{"compound": "cyclo-CH2CH2CH2CHCH2CH2CHCH adsorption structure on Ru(0001)", "method": "optB88-vdW//rev-vdW-DF2", "remark": "the same calculation in rev-vdW-DF2 missed its lab check", "formation energy relative to CH4(g) and H2(g) [eV]": 5.72}
{"compound": "the reaction AlH2Cl* → AlHCl* + H* on W(110)", "method": "r2SCAN+rVV10//rev-vdW-DF2", "remark": "the same calculation in rev-vdW-DF2 missed its lab check", "reaction barrier measured from the adsorbed reactant [eV]": 0.01, "transition-state energy referenced to the vapor-phase reactant [eV]": -3.85}
{"compound": "bare TiN(100)", "system": "reaction RuO4 → RuO3* + O* at a full inhibitor layer of HCOOH (bound by HCOOH → CHO2* + ½ H2; 5.6 per nm²), less one molecule per cell,, 1.78 nm² cell, gas at 10 Pa", "method": "transition-state theory on r2SCAN+rVV10", "remark": "not checked against measurements; the product can fall back, so it assumes a further step that takes 1 s; with estimated vibrations", "log₁₀ of the net reaction rate per surface site (s⁻¹) at 150 °C, side reactions ignored": -7.1, "log₁₀ of the net reaction rate per surface site (s⁻¹) at 250 °C, side reactions ignored": -5.5, "log₁₀ of the net reaction rate per surface site (s⁻¹) at 350 °C, side reactions ignored": -4.5}
{"compound": "cubic gallium(III) arsenide", "space_group": "F-43m", "system": "perfect 0° (screw) dislocation, Burgers vector 1/2⟨110⟩, line along ⟨110⟩, core structure: shuffle set, in the middle of a six-membered ring, dipole array with cores 20 Å apart", "method": "HSE06 on r2SCAN geometries", "remark": "not checked against measurements", "E/L (core + elastic) [eV/Å]": 0.837}
{"compound": "polar orthorhombic (Pca21) ZrO2 with Ti on 6.25% of the cation sites", "system": "(111) film at -3% biaxial strain, one quasi-random Zr30Ti2O64 cell, uniform polarization reversal with oxygen crossing the cation planes, through Pbcm", "method": "r2SCAN+rVV10", "mean anion displacement relative to the cations [angstrom]": 0.647, "effective charge of an anion over its travel [e]": -2.01}
{"compound": "otherwise H-covered Si(110)", "system": "loss peak (mostly the Si-H stretch of SiH bonded to three Si) in the infrared difference spectrum (after less before, reacting groups only, field normal to the surface, 20 cm-1 line width) of the step Si2H6(g) → SiH3* + SiH3* (at two bonded surface atoms (bare Ge and bare Ge)), 1.3 nm² cell", "method": "r2SCAN+rVV10", "remark": "not checked against measurements; this method's intensities are noisy on Si and Ge, and weak ones by twofold or more; the product may have lower forms", "IR intensity loss per cell (equivalent single line of the same peak height) [km/mol]": 19}
{"compound": "POF → PF + O (gas phase)", "method": "CCSD(T)//ωB97X-D3(BJ)", "remark": "not checked against measurements", "bond dissociation energy at 0 K [eV]": 7.01}
{"compound": "amorphous MoO3 with 4.1 OH per nm² (a model of molybdenum's native oxide)", "system": "HfCl4 adsorbed on a full inhibitor layer of (dimethylamino)trimethylsilane (bound by SiMe3(NMe2) + H* → SiC3H9* + C2H7N; 2.7 per nm²), 1.46 nm² cell", "method": "transition-state theory on r2SCAN+rVV10", "remark": "not checked against measurements; one patch of a glass that a learned potential made; with estimated vibrations", "k_B T² d ln k_des/dT for molecular desorption at 250 °C [eV]": 1.00, "base-10 logarithm of the Arrhenius A factor for non-dissociative desorption in s⁻¹ at 250 °C": 17.8, "log10 of the rate coefficient for molecular desorption in s⁻¹ at 150 °C": 5.9, "log10 of the rate coefficient for molecular desorption in s⁻¹ at 250 °C": 8.2, "log10 of the rate coefficient for molecular desorption in s⁻¹ at 350 °C": 9.7}